First-principles data

LAK on r²SCAN geometries gives an O atom (bonded to 2 In and 1 Ga; to 3 In and 1 Ga without the defect; 2.74 Å from the defect) at interstitial H (charge -1; as H on metal; nearest metals In at 1.8 Å, In at 1.9 Å, In at 2.9 Å, In at 3.0 Å and Ga at 3.7 Å) in amorphous InGaO_x (In/Ga = 2/1) (remark: such values missed their lab check; a learned potential made the glass; usually not the lowest form at this charge) a ¹⁷O quadrupolar coupling constant C_Q of 5.30 MHz.

r²SCAN with a full core hole gives an O atom (neighbours Ga at 1.81 Å (which has 4 O), In at 2.14 Å (6 O), In at 2.21 Å (5 O); 3.12 Å from the defect) at an O vacancy (charge 0; the missing O was bonded to 1 In, 1 Ga and 2 Zn; nearest metals Ga at 1.7 Å, Zn at 2.0 Å, In at 2.4 Å, Zn at 2.5 Å and Ga at 3.2 Å) in amorphous In-Ga-Zn-O (In:Ga:Zn = 3:2:1) (broadening = 1 eV, energy calibrated to expt. ZnO peak) (remark: not checked against measurements; a learned potential made the glass) an O K-edge absorption cross section at the 1st of 3 peaks of 0.95 Mb, an O K-edge absorption cross section at the 2nd of 3 peaks of 0.86 Mb and an O K-edge XANES intensity at the top of peak 3 of 3 (as a cross section) of 0.44 Mb.

r²SCAN gives crystalline BP (F-43m) containing 6.25 S_P impurities per hundred P sites (2.7×10²¹ cm⁻³) (periodic dopants in charge state q = 0, undoped lattice parameters from r2SCAN, w/o SOC) (remark: not checked against measurements) an EF − EC (undoped host with the same number of electrons in jellium) of 0.469 eV.

rev-vdW-DF2 gives Co(CO)₃(NO) adsorbed on the Si-precovered (13.7 nm⁻²), Co/Si-terminated (100) surface of CoSi (1.17 nm² surface supercell) (remark: an adsorbed state may be short-lived) a q_Bader(ads) of -1.79 e, a ΔΦ (after minus before adsorption) of 0.12 eV and a highest-frequency harmonic mode of the adsorbate of 2050 cm-1.

HSE06 ΔSCF on r²SCAN+rVV10 geometries predicts that a Si atom (in C4H12NO3Si; bonded to 2 H and N, and to O of the surface) of the adsorbed product of the step O-SiH2(NEt2)* + O3 → O-SiH2(NEtCHMe-OOOH)* (earlier: SiH2(NEt2)2 binds at O-H and loses NEt2 as HNEt2) on OH-terminated α-cristobalite SiO₂(101) bearing 4.9 single Si–OH groups per square nanometer (areal coverage of 0.61 per square nanometer) (remark: its lab check passed, but had no case like this; the product may have lower forms) has a Si 2p3/2 BE (vs. E_vac of the adsorbate-free surface, one-point calibration to experiment) of 107.28 eV and a Si 2p3/2 binding energy shift relative to the substrate peak of -1.41 eV.

r²SCAN+rVV10 predicts that the ligand transfer Cl* + Hacnac → acnac* + HCl (acnac = 4-iminopent-2-en-2-olate), which hands acnac to a top Cu atom (originally bonded to 3 Cl) on CuCl (110) surface (surface unit cell of 1.60 nm²) (remark: this method missed its lab check on barriers; a higher saddle may lie on the way; no saddle was found; other bonds change too; the product has a lower form; the whole slab distorted, so it may not be the real surface) has an effective barrier including desorption, defined as the largest rise from any state to a later state of 2.57 eV.

PBEsol predicts that the band of the antisymmetric Zr-F stretch of F bonded to three Zr (mixed with the Zr-F stretch of F bonded to two Zr; one mode per cell) on fluorinated monoclinic ZrO2(-111), with 18.0 F per nm² (1.3 nm² supercell) (remark: not checked against measurements; rough, from few k-points) has an IR intensity per cell summed over both in-plane directions of 83 km/mol.

r²SCAN+rVV10 gives Y,Mo-codoped polar orthorhombic HfO₂ (Pca2₁) with 6.25% Y and 3.12% Mo on the cation sites (0 GPa, Hf₂₉Y₂MoO₆₄ quasirandom supercell, single configuration) (remark: not checked against measurements) a VRH bulk modulus of 214 GPa and a modulus of rigidity (Hill average) of 114 GPa.

binary-encounter-Bethe (BEB) theory on G0W0 levels//ωB97X-D3(BJ) predicts that gaseous Fe(CO)4 (name: tetracarbonyliron) (remark: not checked against measurements; a ground state's spin is unsure) has a maximum total electron-impact ionization cross section of 16.0 Å² and an electron ionization (EI) cross-section peak energy of 98 eV.

PBEsol predicts that a single Nb adatom on 1L-MoTe₂ (remark: the same calculation in r2SCAN+rVV10 missed its lab check on metal adatoms; a closer site of lower spin may have been missed; the adatom is metastable, as it's lower once it enters or rearranges the surface) has an adsorption energy relative to the free atom (negative = bound) of -2.649 eV.

r²SCAN ΔSCF on r²SCAN+rVV10 geometries predicts that a C atom (bonded to 3 H and C; one of 6 alike) of intact adsorbed W(NtBu)2(NMe2)2 on hydroxylated monoclinic HfO2(-111), with 2.3 terminal OH and 2.3 bridging OH per nm² (coverage 0.57 per nm²) (remark: its lab check passed, but had no case like this; at best metastable, as a reacted form is lower) has a C 1s BE (vs. E_vac of the adsorbate-free surface, one-point calibration to experiment) of 289.96 eV.

rev-vdW-DF2 gives H on RuAl(100), Al-terminated and precovered with 13.0 H adatoms/nm² (1.07 nm² surface supercell) (remark: this method missed its lab check on clean surfaces) a formation energy relative to H₂(g) of -0.31 eV and a ΔE_ads relative to the clean surface (positive = weaker adsorption) of -0.12 eV.

r²SCAN gives Si-site Hf impurity at the 90-degree Shockley partial dislocation in Si in Fd-3m (Burgers vector 1/6⟨112⟩, line along ⟨110⟩, glide plane (111), core structure: glide set, with the double-period reconstruction, one defect per 15.4 Å of line) (remark: this method missed its lab check) a segregation energy to the dislocation for charge state 0, sign chosen so that positive means attraction of 1.18 eV.

TASK predicts that the oxygen interstitial (O_i) in the vicinity of the SiO₂–4H-SiC(1-100) interface (0.1 Å from interface 2 in a-SiO₂, bonded to 3 Si for q = +2 and to 2 Si for q = -2) (remark: one site in one model; includes a wider rearrangement of the stack; the defect moves or rebonds away from this site; its depth differs with its charge; the same calculation in HSE06 missed its lab check) has a thermodynamic transition level ε(+2/+1) relative to the 4H-SiC valence band maximum of 0.25 eV.

HSE06 ΔSCF gives an Al atom (bonded to 3 N at 1.87 to 1.88 Å and 1 Se at 2.38 Å; bonded to the added Se; 1.0 Å into the Al0.25Ga0.75N from the interface at the metal face (0001) of Al0.25Ga0.75N) at an N dangling bond (backed by two Si and one Al) with Se in place of the N (charge +1; spin moment 1 μB; 1.4 Å into the amorphous Si3N4 from the interface at the metal face (0001) of Al0.25Ga0.75N) in a stack of Si3N4 on the polar faces of Al0.25Ga0.75N (remark: atoms' shifts narrowly missed their lab check; one small model of the interface; the mean of any spin-split line; its carriers may lie in a trap of the stack's own; the frozen core made Al's shifts 12% off in test molecules) an Al 2p core-level shift relative to the mean binding energy inside defect-free Al₀.₂₅Ga₀.₇₅N of 0.40 eV.

r²SCAN ΔSCF predicts that Li on Ga's site next to S on O's site in beta-Ga2O3 in C2/m (charge -2, on the O site with 3 Ga at 1.84 to 1.94 Å and the Ga site with 4 O at 1.84 to 1.87 Å, atom: Ga with 5 O at 1.95 to 2.13 Å and 1 S at 2.24 Å, 2.2 Å from the defect) (remark: such values missed their lab check, which had only other elements) has a gallium 2p core-electron binding energy minus its value at the same site in the defect-free lattice of -0.76 eV, a Ga 2p BE shift referenced to the mean over Ga sites in the pristine host of -0.80 eV, a Ga 2p BE shift due to initial-state effects, relative to the same lattice site in the pristine bulk of -0.51 eV and a final-state relaxation contribution to the Ga 2p BE shift from the perfect-lattice value at the same site of -0.25 eV.

ωB97X-D3(BJ) gives the post-reaction complex for the gas-phase ligand metathesis VCl₄ + BH₃ → VHCl₃ + BH₂Cl (doublet spin state) a S_rel (298 K, 1 bar, separated reactants as zero) of -141.3 J/(mol K), a length of the additional V-B bond between the two reactants of 2.16 Å, a Mayer bond order for the additional inter-reactant V-B bond of 0.52, a length of the additional V-H bond between the two reactants of 1.83 Å, a Mayer bond order for the additional inter-reactant V-H bond of 0.33 and an overall charge on the first reactant's atoms by Hirshfeld (stockholder) partitioning of 0.03 e.

r²SCAN+rVV10 predicts that the reaction MoOCl4 → MoOCl3* + Cl* (dissociative adsorption) on clean Pt(111) (surface cell area 1.07 nm²) (remark: this method missed its lab check on barriers; a barrierless path may exist; a higher saddle may lie on the way; its electronic state is in doubt; the path was followed in a higher electronic state; the saddle covers only a later part of the step) has an activation barrier from the start of the path of 0.14 eV, a ΔETS with reactants at infinite separation as reference of -2.63 eV and an energetic span of the reaction path (largest rise from any state to a later one) of 0.14 eV.

r²SCAN+rVV10 gives supported Zn_5 cluster on bare β-phase Si₃N₄(0001) (lowest-energy structure lying parallel to the surface) (remark: the surface is metastable, as it has a lower form) a d_min(Zn-Zn) in the cluster of 2.53 Å, a shortest interatomic distance to N in the surface of 1.92 Å, a total Bader charge of the cluster of 1.88 e, a total Hirshfeld spin moment of the cluster of 0.0 μ_B and a binding energy of the cluster to the surface, relative to the free cluster in the same frozen geometry (positive if bound) of 9.41 eV.

r²SCAN gives Mg migration by the vacancy mechanism in HfB2 in P6/mmm (on Hf's site, paired with a vacancy of Hf, rich limits set by the pure elements or spontaneous vacancies, ignoring other compounds) (remark: this method missed its lab check; may not be converged with the cell's size; diffusion in real samples may be far faster) an activation energy of diffusion with equilibrium vacancies, Hf-rich of 10.79 eV and an activation energy of diffusion with equilibrium vacancies, B-rich of 7.58 eV.

r²SCAN+rVV10 gives the etch step (*C)2(*CH)CH + CF3(g) → (*C)2(*CH)C• + CHF3(g) (CF3• taking H) on mono-H-terminated diamond(100)-(2×1) with one H per dimer atom (1.01 nm² supercell) (remark: charges from the smooth valence density) a q_Bader(reacting H) at the TS of 0.16 e.

LC-ωPBE-D3(BJ)/SMD//B3LYP-D4 with no outer waters gives the aqueous [TiF₃(OH)₂]⁻/[TiF₃(OH)(H₂O)₂]⁻ couple (H₂O, one H⁺ and one e⁻ consumed) (remark: the same calculation in ωB97M-V/SMD missed its lab check; the method's mean absolute error on like measurements is 0.44 V) a standard electrode potential relative to the standard hydrogen electrode (SHE) of -0.35 V.

rev-vdW-DF2 gives an ordered monolayer of the phosphonic acid C18H39O3P (R-PO(OH)2 → RPO3* + H2, R = octadecyl) on clean Ru(0001) (molecules packed at 3.97 per nm², 1 to a cell) (remark: this kind of calculation missed its lab check; such tilts were far too large) an angle between the chain axis and the surface normal of 47 degrees.

HSE06 on r²SCAN geometries predicts that the metal atom (of those within 4 Å) whose 1s level changes most at interstitial H (charge +1) in amorphous GaZnO_x (Ga/Zn = 1/2) (remark: such values missed their lab check; a learned potential made the glass; some sites include a lasting rearrangement of the glass) has a mean absolute ⁶⁷Zn quadrupolar coupling constant C_Q over 17 sites where that atom is Zn of 25.7 MHz, a smallest absolute ⁶⁷Zn quadrupole coupling constant C_Q among 17 sites occupied by Zn of 8.1 MHz, a maximum magnitude of the ⁶⁷Zn quadrupolar coupling constant C_Q over 17 sites where that atom is Zn of 50.9 MHz and a standard deviation (1σ) of the magnitude of the ⁶⁷Zn quadrupolar coupling constant C_Q over 17 Zn sites of 10.1 MHz.